## Hf4NiGe [I422], (100) surface, 12.9 Å film
r2SCAN meta-GGA results
work function: 3.07 eV

## scandium indium oxide ScInO [#166], (10-11) surface plane, d_slab = 11.8 Å
DFT-LDA results
work function: 3.75 eV

## PdSn [Pnma], (110) surface, 9.9 Å film
r2SCAN+SOC results
work function: 4.43 eV

## Ti-Mo-Cu compound Ti2MoCu [#123], (110) surface plane, d_slab = 6.7 Å
r2SCAN meta-GGA results
work function: 4.41 eV

## lanthanum cobalt platinum germanide La2CoPtGe4 [#38], (010) surface plane, d_slab = 8.6 Å
GGA-PBEsol results
work function: 3.74 eV

## Ni3Sn2 [R-3m], (10-11) surface, 4.4 Å film
HISS results
work function: 4.57 eV

## V5Cr4Zn [P4/mmm], (101) surface, 5.7 Å film
r2SCAN+rVV10 results
work function: 3.94 eV

## Ni3Si [I4/mmm], (100) surface, 5.2 Å film
HSE06 hybrid DFT results
work function: 4.80 eV

## Sn3Ge4C [P3m1], (11-20) surface, 10.1 Å film
WC results
work function: 4.52 eV

## Hf2Ti4In3 [C2/m], (100) surface, 20.7 Å film
HSEsol results
work function: 3.96 eV

## LuHCl [#166], two-dimensional structure, 2 ML
r2SCAN+rVV10+SOC results
remark: doubtful
work function: 3.08 eV

## (100)-oriented Sc6GeTe5 surface [#12], d_slab = 10.0 Å
r2SCAN meta-GGA results
work function: 3.39 eV

## (11-20)-oriented GeSi3C surface [#166], d_slab = 3.6 Å
r2SCAN meta-GGA results
work function: 4.31 eV

## platinum nickel silicide PtNi2Si4 [#166], (11-20) surface plane, d_slab = 7.3 Å
SCAN+rVV10 results
work function: 5.05 eV

## Hf-Zr-Ag compound HfZrAg [#107], (100) surface plane, d_slab = 8.0 Å
DFT-LDA results
work function: 3.69 eV

## Mn-Fe-Al compound Mn2Fe5Al [#139], (100) surface plane, d_slab = 5.8 Å
HSE06 hybrid DFT results
remark: doubtful
work function: 4.56 eV

## Ca-Mg-Ag compound CaMg5Ag2 [#71], (100) surface plane, d_slab = 9.0 Å
AM05 results
work function: 2.61 eV

## titanium rhodium nickel boride Ti2Rh4Ni2B [#139], (101) surface plane, d_slab = 4.4 Å
r2SCAN meta-GGA results
work function: 5.10 eV

## iron germanide Fe2Ge, (110) slab, approximately 11 Å thick, with Co on the outermost Fe sites
BEEF-vdW results
work function: 4.81 eV

## Ta5VMo4 [P4/mmm], (110) surface, 4.5 Å film
GGA-PBEsol results
work function: 4.56 eV

## zirconium iridium silicide ZrIrSi [#62], (100) surface plane, d_slab = 13.0 Å
SCAN+rVV10 results
work function: 4.95 eV

## Ti-Au compound Ti2Au3 [#129], (100) surface plane, d_slab = 10.1 Å
r2SCAN meta-GGA results
remark: doubtful
work function: 4.09 eV

## gold copper germanide Au2Cu8Ge, (100) slab, approximately 13 Å thick, indexed in the ordered unit cell, with Pt on the outermost Au sites
r2SCAN meta-GGA results
work function: 5.01 eV

## titanium niobium carbide TiNbC [#160], (11-20) surface plane, d_slab = 7.7 Å
AM05 results
work function: 2.79 eV